| crystal | case | theory | remark | principal component of A(¹⁷⁷Hf) with the smallest absolute value [MHz] | ¹⁷⁷Hf principal hyperfine coupling constant (middle by magnitude) [MHz] | principal component of A(¹⁷⁷Hf) with the largest absolute value [MHz] |
|---|---|---|---|---|---|---|
| ferroelectric orthorhombic HfO$_{2}$ | Al$_{\mathrm{Hf}}$–Sc$_{\mathrm{Hf}}$ pair, charge -1, spin 1/2, about C1 symmetry, nucleus: Hf with 7 O at 2.03 to 2.29 Å, 2.29 Å from the atom with the most spin | HSE06 | this charge is never the stable one; the electron may be partly the host's own; the isotropic part lacks core polarization | -9.05 | -9.20 | -9.84 |